{"formula": "CHCC* → CCC* + H* on Al/Ru-terminated RuAl(110)", "xc": "harmonic transition-state theory on RPBE//rev-vdW-DF2", "log10 of the forward rate constant in s⁻¹ at 200 °C": 4.1, "log10 of the forward rate constant in s⁻¹ at 300 °C": 5.8, "log10 of the forward rate constant in s⁻¹ at 400 °C": 6.9, "log10 k_b (s⁻¹ per site, unit coverages) at 300 °C": 6.9}
{"formula": "surface reaction CH₃CH(CH₃)OH(ads) → CH₃CH(CH₂)OH(ads) + H(ads) on Cp-covered Mo(110) (2.3 Cp nm⁻²)", "case": "cell cross-section 1.75 nm^2", "xc": "harmonic transition-state theory on r2SCAN+rVV10//rev-vdW-DF2", "remark": "the same calculation in rev-vdW-DF2 missed its lab check on clean surfaces' barriers; may be too fast, as any rise to the separated fragments isn't counted", "log10 of the forward rate constant in s⁻¹ at 200 °C": 6.1, "log10 of the forward rate constant in s⁻¹ at 300 °C": 7.3, "log10 of the forward rate constant in s⁻¹ at 400 °C": 8.1}
{"formula": "(CH₃)₂NNH₂* decomposition to CH₃N(CH₂)NH₂* and H* on the (111) face of rhodium carrying 1.9 acetylacetonate groups per square nanometer", "case": "1.57 nm² cell, acac: acetylacetonate", "xc": "harmonic transition-state theory on rev-vdW-DF2", "remark": "this method missed its lab check on clean surfaces' barriers; the barrier may be too high, as the path starts above the reactants' lowest state; may be too fast, as any rise to the separated fragments isn't counted", "log10 of the forward rate constant in s⁻¹ at 200 °C": 6.4, "log10 of the forward rate constant in s⁻¹ at 300 °C": 7.6, "log10 of the forward rate constant in s⁻¹ at 400 °C": 8.5}
{"formula": "MoSi₂(110) surface step MoH₂(a) → MoH(a) + H(a) (tetragonal phase, Mo/Si-terminated)", "xc": "harmonic transition-state theory on RPBE//rev-vdW-DF2", "log10 of the forward rate constant in s⁻¹ at 200 °C": 3.4, "log10 of the forward rate constant in s⁻¹ at 300 °C": 5.2, "log10 of the forward rate constant in s⁻¹ at 400 °C": 6.4, "log10 k_b (s⁻¹ per site, unit coverages) at 300 °C": 11.4}
{"formula": "H elimination from adsorbed SiH₂I₂ to adsorbed SiHI₂ on Si-terminated PtSi(011) (lattice axes b < a < c) carrying 15.8 preadsorbed Si/nm²", "case": "cell cross-section 1.58 nm^2", "xc": "harmonic transition-state theory on RPBE//rev-vdW-DF2", "remark": "the search may have missed a lower arrangement of the layer; the reactant is unbound in this method, so this means little", "log10 of the forward rate constant in s⁻¹ at 200 °C": 7.5, "log10 of the forward rate constant in s⁻¹ at 300 °C": 8.3, "log10 of the forward rate constant in s⁻¹ at 400 °C": 9.0}
{"formula": "surface step Ni(PF₃)(ads) → Ni(ads) + PF₃(ads) on NiAl(100) with Al termination", "xc": "harmonic transition-state theory on RPBE//rev-vdW-DF2", "remark": "only an estimate, as no saddle converged", "log10 of the forward rate constant in s⁻¹ at 200 °C": 0.8, "log10 of the forward rate constant in s⁻¹ at 300 °C": 2.9, "log10 of the forward rate constant in s⁻¹ at 400 °C": 4.4, "log10 k_b (s⁻¹ per site, unit coverages) at 300 °C": -0.5}
{"formula": "reaction Al(N(CH3)2)2(Me-amd)* → Al(N(CH3)2)2* + Me-amd* on Al/Cu-terminated η2-CuAl(001) (axes b < c < a)", "case": "Me-amd: N,N'-dimethylacetamidinate", "xc": "harmonic transition-state theory on rev-vdW-DF2", "remark": "this method missed its lab check on barriers; the barrier may be too low, as DFT didn't follow the whole path", "log10 of the forward rate constant in s⁻¹ at 200 °C": 5.4, "log10 of the forward rate constant in s⁻¹ at 300 °C": 7.0, "log10 of the forward rate constant in s⁻¹ at 400 °C": 8.1, "log10 k_b (s⁻¹ per site, unit coverages) at 300 °C": 0.9, "base-10 logarithm of the reactive sticking coefficient at 300 °C": 0.0}
{"formula": "reaction Ni(CH2CHCH2)2* → Ni(CH2CHCH2)* + CH2CHCH2* on Ni-terminated δ-Ni2Si(100) (axes b < a < c) precovered with 5.7 Cl per nm²", "case": "cell cross-section 1.05 nm^2", "xc": "harmonic transition-state theory on RPBE//rev-vdW-DF2", "remark": "the saddle has no imaginary mode on a rigid slab; close to its periodic image, so may depend on the cell's size; may be too fast, as any rise to the separated fragments isn't counted; the reactant is unbound in this method, so this means little", "log10 of the forward rate constant in s⁻¹ at 200 °C": 5.4, "log10 of the forward rate constant in s⁻¹ at 300 °C": 6.7, "log10 of the forward rate constant in s⁻¹ at 400 °C": 7.6}
{"formula": "the reaction cyclo[CH(SiH3)CHCHCHCH]* → cyclo[CH(SiH2)CHCHCHCH]* + H* on Si-terminated ZrSi2(021) (axes c < a < b)", "xc": "harmonic transition-state theory on rev-vdW-DF2", "remark": "this method missed its lab check on barriers; the barrier may be too low, as DFT didn't follow the whole path", "log10 of the forward rate constant in s⁻¹ at 200 °C": 7.1, "log10 of the forward rate constant in s⁻¹ at 300 °C": 8.0, "log10 of the forward rate constant in s⁻¹ at 400 °C": 8.6, "log10 k_b (s⁻¹ per site, unit coverages) at 300 °C": 1.5, "base-10 logarithm of the reactive sticking coefficient at 300 °C": 0.0}
{"formula": "Al(N(CH₃)₂)2Cl(a) → Al(N(CH₃)₂)2(a) + Cl(a) on Al-terminated D0_23-type ZrAl₃(110)", "xc": "harmonic transition-state theory on optB88-vdW//rev-vdW-DF2", "remark": "the same calculation in rev-vdW-DF2 missed its lab check on barriers", "log10 of the forward rate constant in s⁻¹ at 200 °C": 9.6, "log10 of the forward rate constant in s⁻¹ at 300 °C": 10.2, "log10 of the forward rate constant in s⁻¹ at 400 °C": 10.6, "log10 k_b (s⁻¹ per site, unit coverages) at 300 °C": 10.5, "base-10 logarithm of the reactive sticking coefficient at 300 °C": 0.0}
{"formula": "the reaction AlH2(hfac)* → AlH2* + hfac* on Cu(111)", "case": "hfac: hexafluoroacetylacetonate", "xc": "harmonic transition-state theory on optB88-vdW//rev-vdW-DF2", "remark": "the same calculation in rev-vdW-DF2 missed its lab check on barriers; a bond is so stretched that an adsorbate may be little more than its pieces; DFT didn't follow the whole path", "log10 of the forward rate constant in s⁻¹ at 200 °C": -4.1, "log10 of the forward rate constant in s⁻¹ at 300 °C": -0.9, "log10 of the forward rate constant in s⁻¹ at 400 °C": 1.3}
{"formula": "the reaction CH2CHC* + O* → CHCHC* + OH* on Pt(111)", "xc": "harmonic transition-state theory on RPBE//rev-vdW-DF2", "200 °C forward rate constant per site at unit coverages, log10(k/s⁻¹)": -0.8, "300 °C forward rate constant per site at unit coverages, log10(k/s⁻¹)": 1.6, "400 °C forward rate constant per site at unit coverages, log10(k/s⁻¹)": 3.3, "log10 k_b (s⁻¹ per site, unit coverages) at 300 °C": 4.7}